DFT results

DFT-r2SCAN gives tetragonal Cr4RhV5 in P4/mmm a nearest neighbours (V–Cr) of 2.50 Å and a nearest neighbours (V–Rh) of 2.63 Å.
DFT-r2SCAN gives rhombohedral CrFe3Nb2 in R-3m a nearest neighbours (Fe–Fe) of 2.43 Å, a nearest neighbours (Cr–Fe) of 2.44 Å and a nearest neighbours (Nb–Fe) of 2.84 Å.
DFT-r2SCAN gives tetragonal AlCa2LaO in P4/mmm a nearest neighbours (Ca–O) of 2.41 Å, a nearest neighbours (La–O) of 2.54 Å and a nearest neighbours (La–Al) of 3.41 Å.
DFT-r2SCAN predicts that orthorhombic Ge4HfY in Amm2 has a nearest neighbours (Ge–Ge) of 2.52 Å, a nearest neighbours (Hf–Ge) of 2.80 Å and a nearest neighbours (Y–Ge) of 2.92 Å.